Q: What does PBE0-D3(BJ)//ωB97X-D3(BJ) give for the gas-phase dissociative electron attachment e⁻ + AlMe2(CF3) → AlMe(CF3) + CH3⁻ (remark: not checked against measurements)?
A: The minimum energy thermochemically required for the reaction at 0 K is 3.49 eV.

Q: What does hybrid DFT (HSE06) give for palladium substituting for zirconium in baddeleyite (ZrO2) (remark: less sure for a partly filled d or f shell; a charge may not be stable; the host's gap may be too narrow)?
A: The charge-state transition level (1-/0) referenced to the VBM is 2.27 eV, the charge-state transition level (1-/0) under the CBM is 3.00 eV, the charge-state transition level (2-/1-) referenced to the VBM is 2.36 eV and the charge-state transition level (2-/1-) under the CBM is 2.90 eV.

Task: estimate the DFT (r2SCAN) result for Be on Si's site in 4H-SiC in P63mc (on the hexagonal site of Si, net spin 1 μB at charge -1 and 0 μB at charge -2) (remark: from an extrapolated curve; such barriers missed their lab check, and real ones can be far lower).
Answer: Marcus electron-capture barrier, q = -1 0.87 eV and nonradiative hole capture barrier in the Marcus approximation, charge state -2 before capture 0.06 eV

Task: estimate the DFT (r2SCAN) result for an O atom (bonded to 3 In at 2.14 to 2.18 Å) in amorphous indium gallium oxide with an atomic In:Ga ratio of 3:1 (pristine, quenched model 4) (remark: such values missed their lab check; a learned potential made the glass).
Answer: nuclear quadrupole coupling constant C_Q of ¹⁷O 4.97 MHz and quadrupolar asymmetry 0.15

Q: What does HISS give for Ni on In's site in bixbyite In2O3 in Ia-3 (on the In site with 6 O neighbours at a mean 2.18 Å, net spin 1 μB at charge 0 and 2 μB at charge -1) (remark: the host also self-traps holes; such values missed their lab check)?
A: The vertical emission energy for radiative capture of a hole by the defect in charge state -1 is 0.47 eV and the vertical photoionisation energy for hole release from charge state 0 is 2.92 eV.

Q: What does HSE06 ΔSCF on r²SCAN+rVV10 geometries give for a Hf atom (in C7H13HfN2; bonded to 2 N and 5 C, and to O of the surface) of the adsorbed product of the step O-Hf(C5H5)(NMe2)2* + NH3 → O-Hf(C5H5)(NH2)(NMe2)* + HNMe2 (earlier: HfCp(NMe2)3 binds at O-H and loses NMe2 as HNMe2) on α-cristobalite SiO2(101) with 4.9 single silanols per nm² (coverage 0.61 per nm²) (remark: its lab check passed, but had no case like this; its calibration, in a metal, may not carry over; the product may have lower forms; less sure for a transition metal in a compound)?
A: The Hf 4f7/2 BE (vs. E_vac of the adsorbate-free surface, one-point calibration to experiment) is 21.66 eV.

Q: What does DFT (r2SCAN) give for a Zn atom (neighbours O at 1.97, 1.98, 2.11 and 2.31 Å; H at 1.74 Å; nearest metal Ga at 2.78 Å; 1.74 Å from the defect) at an O vacancy holding one H (charge +1; as H on metal; the missing O was bonded to 1 In and 2 Zn; nearest metals Zn at 1.8 Å, In at 2.2 Å, Zn at 2.9 Å, Ga at 3.1 Å and Ga at 3.2 Å) in low-density a-InGaZnO4 (ρ = 5.24 g/cm³) (remark: not checked against measurements; a learned potential made the glass; without the cell's charged background, about 0.2 eV higher per unit of positive charge; with the core hole its sign may differ)?
A: The Zn 1s BE shift (initial state only) vs. mean Zn BE of the defect-free film is 0.53 eV and the initial-state contribution to the Zn 1s binding energy shift, referenced to the same atom with no defect present is 0.48 eV.

Q: What does rev-vdW-DF2 give for an ordered monolayer of the thiol C8H18S (R-SH → RS* + ½ H2, R = octyl) on Pt(111) (clean surface) (molecules packed at 5 per nm², 1 to a cell) (remark: not checked against measurements)?
A: The ΔE_rxn per molecule (vs uncoated surface + gas, negative if favourable) is -2.00 eV, the grafting energy per unit area from the vapour onto the ungrafted surface (negative = favourable) is -10.0 eV/nm² and the bare-substrate work function is 5.99 eV.

Task: estimate the ωB97M-V//PBE0-D3(BJ) result for the gas-phase reaction Si(OtBu)4 → Si(OH)(OtBu)3 + Me2C=CH2 (remark: not checked against measurements).
Answer: ΔH‡ (298 K), one step 231.7 kJ/mol, single-step barrier height in Gibbs free energy at 298 K and 1 bar 224 kJ/mol, single-step barrier height in Gibbs free energy at 500 K and 1 bar 220 kJ/mol and single-step barrier height in Gibbs free energy at 700 K and 1 bar 215 kJ/mol

Q: What does optB88-vdW//r²SCAN+rVV10 give for the reaction AlMe2(OiPr) → AlC4H10O* + CH3* (AlMe2(OiPr) = isopropoxodimethylaluminium) at a full inhibitor layer of butanethiol (bound by BuSH → C4H9* + S* + ½ H2; 2.7 per nm²) on bare (110) face of tungsten (simulation cell cross-section 1.48 nm²) (remark: not checked against measurements; the inhibitors move aside, over an unknown barrier; the top may be a constrained point on the way into the layer)?
A: The ΔE‡ relative to the separated reactants is -0.28 eV and the increase in TS energy caused by the inhibitor, relative to the uninhibited surface, each at its best site is 2.26 eV.

Task: estimate the DD-PBE0 on HSE06 geometries result for a nitrogen interstitial defect in Si-I (charge 0, spin 1/2, about Cs symmetry, nucleus: Si with 1 N at 1.77 Å and 3 Si at 2.33 to 2.46 Å, 3.01 Å from the atom with the most spin).
Answer: spin density integrated over the atom's Voronoi cell 0.016 electrons

Task: estimate the PBEsol on r²SCAN geometries result for a single Zn atom inserted into an amorphous SiN:H network with 20 at.% H (Fermi level in the centre of the gap) (remark: not checked against measurements; the glass is a bond-switching model; no lower charge was tried; the guest binds to a flaw of the glass in some cells).
Answer: energetically favoured charge state 0.00 e

Task: estimate the rev-vdW-DF2 result for monoclinic Nb12O29 (remark: has imaginary modes; open d shells are described poorly without a U; only collinear orders in a small cell were searched).
Answer: net moment m per formula unit 0.85 Bohr magnetons and maximum local magnetic moment 0.13 Bohr magnetons

Task: estimate the ωB97X-D3(BJ) result for gaseous NbF2Cl2 (name: dichlorodifluoroniobium).
Answer: distance from the niobium centre to a ligand fluorine atom 1.851 Å, distance from the niobium centre to a ligand chlorine atom 2.277 Å, angle between two Nb–Cl bonds 110 deg, angle between the Nb–Cl and Nb–F bonds 105 deg and angle between two Nb–F bonds 128 deg

Q: What does DFT (r2SCAN) give for an O atom (bonded to 3 In and 1 Ga; 2.61 Å from the defect) at interstitial H (charge -1; as H on metal; nearest metals In at 1.9 Å, In at 1.9 Å, Ga at 2.5 Å, Ga at 2.6 Å and In at 3.2 Å) in amorphous indium gallium oxide with an atomic In:Ga ratio of 2:1 (remark: not checked against measurements; a learned potential made the glass; usually not the lowest form at this charge; includes a lasting rearrangement of the glass; without the cell's charged background, about 0.2 eV higher per unit of positive charge; with the core hole its sign may differ)?
A: The O 1s BE shift (initial state only) vs. mean O BE of the defect-free film is -0.35 eV and the initial-state contribution to the O 1s binding energy shift, referenced to the same atom with no defect present is -0.20 eV.

Q: What does r²SCAN-D4/SMD//B3LYP-D4 give for the aqueous reaction in which F⁻ breaks the Ge-Ge bond of the Ge model cluster GeF3-GeH3 (3 additional explicit waters, etchant concentration 1 mol/L, associative mechanism, alternative to the lowest-energy path located) (remark: this method missed its lab check; rough, as a constrained structure stands in for a saddle; ωB97M-V's barriers for Ge and SiGe are far above those from measured etch rates)?
A: The ΔG‡(25 °C, largest rise from reactants or any earlier minimum) is 127.4 kJ/mol.

Q: What does optB88-vdW//rev-vdW-DF2 give for the reaction NH* → H* + N* on Ir(111) (remark: not checked against measurements)?
A: The energy change of the surface reaction, each species adsorbed on its own is 0.23 eV.

Task: estimate the r²SCAN + Boltzmann transport with a constant mean free path result for cubic Ni2CuSn in Fm-3m (r2SCAN-relaxed structure) (remark: this method missed its lab check; the lattice has imaginary phonons at 295 K in one or more functionals; the bands' parts of the mean Hall coefficient nearly cancel, so unequal scattering could change even its sign).
Answer: single-band carrier concentration at 295 K from the absolute value of the mean RH 69.6 ×10²² cm⁻³ and Hall mobility μH at 295 K per nanometer of mean free path 0.126 cm2/V·s

Q: What does PBE0-D3(BJ) give for gaseous Zr(NMe2)4(thf) (thf: tetrahydrofuran)?
A: The dipole moment μ is 3.73 D, the orbital energy of the HOMO is -5.13 eV, the calculated E_LUMO − E_HOMO is 4.77 eV, the zero-point energy (ZPE) is 1164.8 kJ/mol, the S° at T = 298 K is 735 J/(mol K) and the calculated harmonic wavenumber of the strongest IR absorption band is 2948 cm-1.

Task: estimate the B3LYP-D4/C-PCM with 12 explicit outer waters result for [Ti(C6H8N3O2)(OH)3] in aqueous solution (octahedral, singlet, ligand bound by 1 amine N, 1 carboxyl O and 1 ring N, protonated at ring N; ligand, in any protonation state: L-histidinate).
Answer: average Ti–O(carboxyl) bond length 2.123 Å, avg. d(Ti–N_ring) 2.229 Å, average Ti–N(amino) bond distance 2.248 Å, d_avg(Ti–OH) 1.844 Å, number of H-bonds donated by the solute to the outer waters 3 and number of hydrogen bonds accepted from outer-sphere water molecules 6

Task: estimate the ωB97X-D3(BJ) result for the reactant complex of the gas-phase ligand exchange BBr3 + AlCl3 → BBr2Cl + AlBrCl2 (singlet).
Answer: Al–Br distance (bond formed in the reaction) 2.61 Å and Mayer bond order (MBO) of the Al–Br bond created during the reaction 0.43

Q: What does DFT (r2SCAN) give for the Σ3 (111) symmetric tilt grain boundary about the [1-10] axis in CsCl-type RuAl, with Co substituting for Al (solute coverage 3.24 atoms/nm²) (remark: the functionals differ on the solute's moment)?
A: The Co dopant magnetic moment is 2.11 Bohr magnetons.

Task: estimate the r²SCAN+rVV10 result for the etch step (*N)2(*NH)SiF + HF(g) → (*N)2SiF2···*NH2 (HF adding across the Si-N back bond (to *NH)) on (0001)-oriented β-Si3N4 capped with F and NH at respective areal densities of 6.0 and 6.0 per nm² (supercell cross-section 1.50 nm²) (remark: not checked against measurements).
Answer: pre-reaction adsorption energy (negative = favorable) -0.24 eV and E(product) − E(separated reactants) 0.14 eV

Q: What does DFT (r2SCAN) give for a nickel self-interstitial in orthorhombic Ni5Al3 in Cmmm (with b the longer of the a and b axes) (remark: this method missed its lab check on diffusion in compounds)?
A: The energy barrier for migration in the a direction, Em is 0.57 eV, the Ea for diffusion ∥ a, including the formation energy, stoichiometric material at 300 °C is 4.36 eV, the migration barrier along the a axis relative to the lowest metastable state on the path is 0.19 eV, the migration energy along the b axis is 0.46 eV, the activation energy for diffusion along b (formation + migration), stoichiometric crystal at 300 °C is 4.26 eV and the migration energy along the c axis is 0.46 eV.

Q: What does ωB97M-V//ωB97X-D3(BJ) give for gaseous WI6 (name: tungsten hexaiodide)?
A: The W 5d character of the added electron's orbital in the geometry-optimised anion is 62 %, the I 5p character of the added electron's orbital in the geometry-optimised anion is 37 % and the √⟨r²⟩ of the excess-electron orbital at the anion's equilibrium structure is 2.1 Å.

Task: estimate the DFT (r2SCAN) result for cubic NiAl (111) in Pm-3m (Ni atom 1.36 Å beneath the outermost atom of a slab with a stepped cut, thickness 16.5 Å, in-plane cell 4.05 Å × 7.01 Å).
Answer: Bader charge -1.98 e and closest Ni-Al contact 2.445 Å

Task: estimate the B3LYP-D4/C-PCM with no outer waters result for Ni(H2PO2)(H2O)5⁺ (aq) (octahedral, triplet, ligand bound by 1 O; ligand, in any protonation state: hypophosphite).
Answer: maximum harmonic frequency ω_max 3826 cm-1

Q: What does HSE06 on r²SCAN+rVV10 geometries give for rock salt ZnO with Mg on 66.7% of the cation sites (stress-free, one quasi-random Mg32Zn16O48 cell) (remark: not checked against measurements)?
A: The valence band offset relative to the wurtzite phase (anion-aligned) is 0.60 eV and the CBM relative to wurtzite CBM (aligned at the anions) is 1.04 eV.

Task: estimate the HSE06 ΔSCF on r²SCAN geometries result for a Ga atom (with a share of the trapped electrons; neighbours O at 1.95, 1.98 and 2.02 Å; nearest metal In at 2.84 Å; 4.28 Å from the defect) at an O vacancy holding one H (charge -1; as H on metal; the missing O was bonded to 1 In and 2 Ga; nearest metals Ga at 1.6 Å, Ga at 2.2 Å, In at 2.5 Å, Ga at 2.7 Å and Ga at 3.5 Å) in In-Ga-Zn oxide (amorphous, 2:3:1 metal atomic ratio) (remark: not checked against measurements; a learned potential made the glass; it may ionize in a larger cell; metals trap two of the electrons, and in HSE06 such forms are almost never as stable as charge +1; without the cell's charged background, about 0.2 eV higher per unit of positive charge).
Answer: EB(Ga 2p) − ⟨EB(Ga 2p, defect-free film)⟩ -0.68 eV

Task: estimate the r²SCAN on r²SCAN+rVV10 geometries result for a C atom (bonded to H and 2 O) of intact adsorbed HCOOH on hydroxylated monoclinic HfO2(-111), with 2.3 terminal OH and 2.3 bridging OH per nm² (coverage 0.76 per nm²) (remark: at best metastable, as a reacted form is lower; less sure, as electrons probably drifted into a level that the hole pulls down).
Answer: final-state Bader charge of C, including the core-hole charge 0.53 e and screening electrons gained by the adsorbate with the core hole (Bader count, which overstates charge transfer) 0.36

Q: What does LAK + Boltzmann transport with a constant mean free path give for rhombohedral RbGa7 in R-3m (r2SCAN-relaxed structure) (remark: the same calculation in r2SCAN missed its lab check; so anisotropic that a polycrystal's value can lie far from the mean)?
A: The single-band carrier concentration at 295 K from the absolute value of the mean RH is 0.108 ×10²² cm⁻³ and the Hall mobility μH at 295 K per nanometer of mean free path is 10.5 cm2/V·s.

Task: estimate the ωB97M-V/SMD//B3LYP-D4 result for the Si–N bond-breaking reaction between OH⁻ and a cluster mimicking silicon nitride (Si(NH2)(OH)2-N(SiH3)2) under aqueous conditions (microsolvated by 3 extra waters, 1 mol/L etchant, associative route) (remark: this method missed its lab check).
Answer: electronic energy of adduct INT3 minus the sum of the electronic energies of the isolated reactants -81.2 kJ/mol, Eel(TS4, Si–N cleavage) − Eel(separated reactants) -40.4 kJ/mol and Eel(product complex) − Eel(separated reactants) -103.7 kJ/mol